Calculated properties

At the r2SCAN level, bismuth replacing manganese in Yb2MnSe4 [I41/amd] (on 1 of 4 sublattice sites) (remark: 4f moments left out) shows a mean density of states in a window of roughly ±0.4 eV centred on E_F of 0.164 states/eV per atom, a spin polarization P close to the Fermi level of -39.53 %, a net spin magnetisation per cell of 14.19 Bohr magnetons and a largest local spin magnetic moment μ_spin of 4.442 Bohr magnetons. According to r2SCAN, Pb3ZrTiSnO9 [Cm] has a density ρ of 8.255 g cm⁻³, a mean distance to the closest neighbouring atom of 2.069 Å, a unit-cell parameter a of 10.15 Å, a cell parameter along the b axis of 5.729 Å, a lattice constant c of 7.086 Å and a cell angle beta (conventional cell) of 91.61 deg. At the rVV10 level, SnO [Pca21] shows an electron effective mass of 0.54 m₀. According to rev-vdW-DF2, zinc replacing indium (next to 1 In and 3 Te) in ordered InTe0.5Se0.5 [P-6m2] (on 1 of 16 sublattice sites) (remark: doubtful) has a net spin magnetisation per cell of 0.176 Bohr magnetons and a largest local spin magnetic moment μ_spin of 0.007 Bohr magnetons. According to r2SCAN, tantalum replacing tungsten (next to 6 Ti and 8 W) in Ti2W5 [R-3m] (20% Ta substitution) has a unit-cell parameter a of 4.521 Å, a lattice constant c of 19.26 Å, a doped-site bond distance d_avg, averaged over the 14 nearest neighbours of 2.954 Å and a volume change per atom of 2.474 %. At the r²SCAN+rVV10 level, iron replacing iridium in TiIrCoAl [F-43m] (on 1 of 8 sublattice sites) shows a mean density of states in a window of roughly ±0.4 eV centred on E_F of 0.297 states/eV per atom, a net spin magnetisation per cell of 7.001 Bohr magnetons and a largest local spin magnetic moment μ_spin of 1.222 Bohr magnetons. At the HSE06 level, a RuPS(001) slab [P21/c] (film 10.8 angstroms in thickness) shows an electron affinity of 4.78 eV. According to HSE06+D3(BJ), tellurium replacing phosphorus in MgP2H10O10 [P-1] (on 1 of 4 sublattice sites) has a theoretical largest energy gap near the Fermi level of 2.506 eV, a theoretical E_LUMO − E_HOMO of 2.323 eV, a net spin magnetisation per cell of 1 Bohr magnetons and a largest local spin magnetic moment μ_spin of 0.102 Bohr magnetons. At the HSE06 level, a neutral Sc vacancy (site 2 of 2) in ScAuOSe [P21] (32-atom cell) shows a theoretical E_LUMO − E_HOMO of 0.000 eV. At the PBEsol level, selenium replacing vanadium (4-fold site) in beta-V2O5 (on 1 of 8 sublattice sites) shows a net spin magnetisation per cell of 0.997 Bohr magnetons and a largest local spin magnetic moment μ_spin of 0.145 Bohr magnetons. According to HSE06+D3(BJ), bromine replacing selenium (site 2 of 10) in ordered W0.2Mo0.8Se2 [Cm] (on 1 of 20 sublattice sites) has a theoretical largest energy gap near the Fermi level of 1.235 eV and a theoretical E_LUMO − E_HOMO of 0.000 eV. Measurements on undoped W0.2Mo0.8Se2 (alloy, P63/mmc) find a smallest direct gap of 1.55 eV (single crystal, 300 K, A exciton transition energy, exciton binding not added, piezoreflectance). At the r2SCAN level, a Ti2As(001) slab [I4/mmm] (film 14.1 angstroms in thickness) shows a work function φ of 3.12 eV.